RPBE//rev-vdW-DF2 predicts that the reaction RuO4* → RuO3* + O* on Al-terminated RuAl(100) precovered with 2.8 CH3 per nm² (1.07 nm² cell) (remark: the surface itself rearranges; the barrier may be too high, as the path starts above the reactants' lowest state) has an E$_{TS}$ − E$_{IS}$, with the adsorbed reactant as initial state of 0.91 eV.